formula	symmetry	theory	remark	total magnetic moment per atom [μB/atom]
Ti4MoN5	I4/m, #87	DFT (r2SCAN)	-	0.0
η-MgZn2	P63/mmc	DFT-PBEsol	-	0.0
Mg4Cr3TiN8	R-3m, #166	DFT-PBEsol	-	0.0
NaSr4SiS4	C2, #5	r2SCANh	-	0.0
MgSnO3	P21/c	DFT (r2SCAN)	-	0.0
beta-brass (CuZn)	-	DFT (r2SCAN)	-	0.0
ZrPb2	P6222, #180	hybrid DFT (HSE06)	-	0.0
KNa11BiNb3O16	Cm, #8	DFT (r2SCAN)	-	0.0
ThCoNiGa2	P4/nmm, #129	DFT (r2SCAN)	-	0.0
W3MoGe	P4/nmm, #129	DFT (r2SCAN)	-	0.0
HgZn4S5	I-4, #82	DFT (r2SCAN)	-	0.0
Cu4Pd12Se3S4	I-43m	DFT (r2SCAN)	-	0.0
Al2IrO6	P42/mnm, #136	DFT (r2SCAN)	-	0.0
TbFeAl2	Cmcm, #63	DFT (r2SCAN)	4f moments left out	0.5
BaMg8Zn7Si16P32	P-4, #81	LAK	-	0.0
Nd2Ir2O7	P21, #4	DFT (r2SCAN)	4f moments left out; the magnetic order is undecided	0.2